Within PBEsol ΔSCF on r2SCAN+rVV10 geometries, a surface W atom (bonded to H and 10 W; level with the adsorbate-free surface's top heavy atom) beside intact adsorbed ZrCp(NMe2)3 on bare W(110) slab (adsorption density 0.88 nm⁻²) (remark: its lab check passed, but had no case like this; partly dissociated, with a bond stretched by over 18%) is found to have a W 4f7/2 BE (vs. EF, one-point calibration to experiment) of 31.16 eV and a W 4f7/2 relative binding energy (substrate line set to zero) of -0.23 eV.

A W atom (bonded to 2 O at 2.07 to 2.20 Å and 6 W at 2.52 to 3.19 Å; 2.1 Å from the defect's centre; in the electrode's outer plane that the polarization points away from) at an O vacancy (1.4 Å outside the electrode's outer plane that the polarization points away from) in a stack of metal–insulator–metal stack of o-Hf0.5Zr0.5O2 and two W(001) contacts, enriched in oxygen by 6.0 atoms per nm² was studied in LAK ΔSCF on r2SCAN geometries (remark: atoms' shifts narrowly missed their lab check; one small model of the interface; the stack has a lower, rebuilt form; atoms move off their sites; the defect has rebonded away from its first site), where its Fermi-level-referenced W 4f7/2 binding energy (calibrated with one measured line) equals 31.39 eV and its ΔEB(W 4f) relative to the electrode-interior average without the defect equals 0.35 eV.

Within PBEsol ΔSCF on r2SCAN+rVV10 geometries, a W atom (bonded to O and 4 Cl, and to 2 Ir of the surface) of intact adsorbed WOCl4 on bare Ir(111) slab (adsorption density 0.98 nm⁻²) (remark: its lab check passed, but had no case like this; partly dissociated, with a bond stretched by over 18%; its calibration, in a metal, may not carry over; at best metastable, as a reacted form is lower; less sure for a transition metal in a compound) is found to have a W 4f7/2 BE (vs. EF, one-point calibration to experiment) of 32.84 eV.

Within r2SCAN ΔSCF on r2SCAN+rVV10 geometries, a W atom (in C10H24N3W; bonded to 3 N, and to 2 O of the surface) of the adsorbed product of the step O-H* + W(NtBu)2(NMe2)2 → O-W(NtBu)2(NMe2)* + HNMe2 on hydroxylated monoclinic HfO2(-111), with 2.3 terminal OH and 2.3 bridging OH per nm² (coverage 0.76 per nm²) (remark: its lab check passed, but had no case like this; its calibration, in a metal, may not carry over; the product may have lower forms; less sure for a transition metal in a compound) is found to have a W 4f7/2 binding energy (referenced to the vacuum level of the adsorbate-free surface, calibrated to one measured line) of 38.72 eV.